First-principles data

| crystal | system | method | remark | ¹¹⁵In quadrupolar coupling constant C_Q [MHz] |
|---|---|---|---|---|
| amorphous InGaZnO4 (cooled at 270 K/ps) | In atom (bonded to 6 O at 2.04 to 2.56 Å), defect-free, quenched sample 2 | r²SCAN with semicore states | such values missed their lab check, which had only other elements; a learned potential made the glass | -362 |